First-principles data

Calculations on PbRuO3 (space group Pnma) (6 GPa) with DFT (PBEsol) yield a density of states within about 0.4 eV of the Fermi level of 0.704 states/eV per atom. Calculations on Ir3Co4 (space group Imm2) with DFT (PBEsol) (remark: not the ground state) yield a magnetic moment of 0.73 μB/atom. Calculations on Hf2NbSi2Ge (space group Cmmm) with r2SCAN+SOC yield a formation energy of -0.40 eV/atom. Calculations on CSe2 (space group P42/mnm) (started as P41212) with optB88-vdW yield a formation energy of 0.73 eV/atom. Calculations on KAg3ZrSe2S2 (space group Cmm2) (under biaxial strain of +1% in the (001) plane) with DFT (PBEsol) yield a theoretical band gap of 1.13 eV. With HSE12, we obtain for Ti2ZrMoS8 (space group P2/m) a theoretical band gap of 0.00 eV. With hybrid DFT (HSE06), we obtain for SrPdZnAsSb (space group P4/nmm) a density of states within about 0.2 eV of the Fermi level of 0.430 states/eV per atom. With DFT (r2SCAN), we obtain for ordered Hg0.25Zn0.75S (space group P3m1) (under biaxial strain of -2% in the (0001) plane) (remark: doubtful) a mean electronic relative permittivity of 6.187 and a long-wavelength refractive index (mean over directions) of 2.487. With DFT (PBEsol), we obtain for ordered Mg0.25Hg0.25Zn0.5Te (space group Aem2) an energy relative to the I-42m order of -3.191 meV/atom and a hole mass (harmonic mean over directions) of 0.188 m_e. With DFT (LDA), we obtain for Fe7Ni (space group Pmmm) a density of states within about 0.2 eV of the Fermi level of 1.262 states/eV per atom, a spin polarisation near the Fermi level of -13.84 % and a largest spin moment on one atom of 2.526 μB. Calculations on Na2OsCl6 (space group R-3) with rVV10 yield a largest spin moment on one atom of 1.271 μB. With WC, we obtain for SrLa2Zn3Ag3 (space group P-62m) a density of states within about 0.2 eV of the Fermi level of 0.770 states/eV per atom.